r2SCAN meta-GGA gives CrFePt6 (space group No. 123) (+1.6% isotropic strain within the (110) plane) a volume of 15.0 Å³/atom.